monoclinic Sc2Zr in C2/m, No. 12 was studied in r2SCAN, where its ρ_calc equals 4.13 g/cm3, its E_hull (compound itself excluded from the hull) equals 5 meV per atom, its cohesive energy (E_coh) equals 4.58 eV/atom and its density of states at the Fermi level equals 0.81 per eV per atom. trigonal Sr2RhC2 in P-3m1, No. 164 was studied in r2SCAN, where its ρ_calc equals 4.79 g/cm3, its E_hull (compound itself excluded from the hull) equals -56 meV per atom, its cohesive energy (E_coh) equals 5.14 eV/atom and its density of states at the Fermi level equals 0.56 per eV per atom. Cu2CdGeSe4 in Pmn21 was studied in r2SCAN, where its ρ_calc equals 5.64 g/cm3, its E_hull (compound itself excluded from the hull) equals 6 meV per atom and its cohesive energy (E_coh) equals 3.27 eV/atom. In the lab, it shows a density of 5.638 g/cm³ (β, orthorhombic). Within r2SCAN+D4, trigonal ZrSeS in P3m1, No. 156 is found to have a ρ_calc of 4.54 g/cm3 and an E_hull (compound itself excluded from the hull) of 0 meV per atom. orthorhombic Hf3AlO in Cmcm, No. 63 was studied in r2SCAN+rVV10, where its ρ_calc equals 11.76 g/cm3, its E_hull (compound itself excluded from the hull) equals 45 meV per atom, its cohesive energy (E_coh) equals 6.67 eV/atom and its density of states at the Fermi level equals 0.47 per eV per atom. triclinic Y4AuO4(PO4)3 in P1, No. 1 was studied in r2SCAN, where its ρ_calc equals 5.24 g/cm3, its E_hull (compound itself excluded from the hull) equals 172 meV per atom and its cohesive energy (E_coh) equals 5.86 eV/atom. schafarzikite-type MnSb2O4 was studied in r2SCAN, where its ρ_calc equals 5.27 g/cm3, its E_hull (compound itself excluded from the hull) equals 9 meV per atom and its cohesive energy (E_coh) equals 4.39 eV/atom. Experiment gives it a density of 5.31 g/cm³ (Pb3O4 type, X-ray density). monoclinic In5Se in C2/m, No. 12 was studied in r2SCAN, where its ρ_calc equals 6.54 g/cm3, its cohesive energy (E_coh) equals 2.59 eV/atom and its density of states at the Fermi level equals 0.35 per eV per atom. orthorhombic Hf4SiC2 in Cmcm, No. 63 was studied in PBEsol, where its ρ_calc equals 12.03 g/cm3, its E_hull (compound itself excluded from the hull) equals 59 meV per atom and its density of states at the Fermi level equals 0.37 per eV per atom. cubic Ba4TiBi4 in P-43n, No. 218 was studied in r2SCAN+rVV10, where its ρ_calc equals 6.31 g/cm3, its E_hull (compound itself excluded from the hull) equals 5 meV per atom and its cohesive energy (E_coh) equals 3.68 eV/atom. Within r2SCAN, trigonal Mn2Fe3Al4 in P-31m, No. 162 (spin-restricted) is found to have a ρ_calc of 6.19 g/cm3, a cohesive energy (E_coh) of 3.80 eV/atom and a density of states at the Fermi level of 1.392 per eV per atom. orthorhombic Cd5TeSe4 in Imm2, No. 44 was studied in r2SCAN+rVV10, where its ρ_calc equals 5.65 g/cm3, its E_hull (compound itself excluded from the hull) equals 7 meV per atom and its cohesive energy (E_coh) equals 2.67 eV/atom.